Calculated properties

SrNi2Ga9 in P6/mmm, Cd_Ga defect (2-fold site), 1 in 18 by HSE12s → electronic density of states near the Fermi level (within about 0.4 eV) 0.283 states/eV per atom
WPd4Au in Pmmm, (110) surface, 4.5 Å film by r²SCAN → theoretical band gap E_g 0.00 eV
Ta3Sn in Pm-3n, Sb_Sn defect, 1 in 16 by BEEF-vdW (remark: doubtful: it includes the strain energy of another functional's geometry) → energy of substitution -0.28 eV
RbMgCrBr6(11-20) surface in P312, 6.6 Å film by HSE06 → IP 7.62 eV
Ba2Au in P-3m1, Ni_Au defect, 1 in 9 by PBEsol → energy of substitution 1.64 eV
Sc5Ru4In(1 0 1) surface in P4/mmm, 9.4 Å film by r²SCAN → work function Φ 3.59 eV
MgHgS2 in Pmc21, neutral Mg vacancy, 32-atom cell by PBEsol (remark: doubtful: the moment doesn't fit the electron count, so bands are partly filled on this k-mesh) → net spin magnetisation per cell 0.678 μB, largest local magnetic moment (spin contribution) 0.070 μB
La3Pt2CuIn3 in P-62m by PBEsol → atomic volume 23.0 Å³/atom
Ag2In(0 1 0) surface in Pnma, 8.4 Å film by HSE06 (remark: doubtful) → electronic density of states near the Fermi level (within about 0.2 eV) 0.260 states/eV per atom
Ba2Sr3Pd(1 0 0) surface in Immm, 6.6 Å film by r²SCAN → specific surface energy 0.47 J/m²
Ta3MoSi2 in Fmm2, neutral H_i defect, 36-atom cell, from the pure elements by optB88-vdW (remark: doubtful: it includes the strain energy of another functional's geometry) → E_form -0.27 eV
Ir5RhAl6 in Cmmm by HSE06 → electronic density of states near the Fermi level (within about 0.4 eV) 0.185 states/eV per atom
Cs3TeO3F3 in R3, Cl_F defect, 1 in 9 by r2SCAN+D3(BJ) → energy of substitution 2.02 eV
HfCu2Al in P63/mmc, neutral Al_Hf defect, 32-atom cell by HSE06 → electronic density of states near the Fermi level (within about 0.4 eV) 0.292 states/eV per atom
Hg4ZnS5 in I-4m2 by HSE12 → theoretical E_g^dir 1.121 eV
GeO2 in Pna21, neutral H_i defect, 24-atom cell, O-rich by PBEsol → E_form 1.27 eV
Pd2Al in I4/mmm, (101) surface, 14.1 Å film by r²SCAN → mean NN distance 2.522 angstrom, film thickness (nucleus to nucleus) 12.98 angstrom, min. internuclear distance 2.445 angstrom
Rb2LiCrI6(10-10) surface in P-3m1, 20.5 Å film by r2SCAN+rVV10 → electron affinity (EA) 4.10 eV
Zn4SSe2Te in Amm2 by Stillinger-Weber (force field) → bulk modulus B 80 GPa
Sc5HfZn6, slab cut parallel to the (010) plane, about 14 Å thick ({110} on the underlying cubic axes), with Zr for the outermost Sc by HSE06 → electronic density of states near the Fermi level (within about 0.2 eV) 0.675 states/eV per atom
Br4I3Cl in Imm2 by PBEsol+D3(BJ) → direction-averaged hole mass m_h (harmonic mean) 1.314 m_e
U2Co3Si(10-10) surface in P63/mmc, 8.7 Å film by PBEsol → theoretical band gap E_g 0.00 eV
AgNCO in Cmcm, Cu_Ag defect, 25% Cu by HSE06+D3 → a-axis lattice constant 3.980 angstrom, lattice constant b 10.68 angstrom, c-axis lattice parameter 5.736 angstrom, mean distance between the dopant and its 2 nearest neighbours 1.896 angstrom, volume change per atom -4.168 %
β-Mn-type Mo3Al2C, Hg_Al defect, 1 in 8 by OFR2 → electronic density of states near the Fermi level (within about 0.4 eV) 0.634 states/eV per atom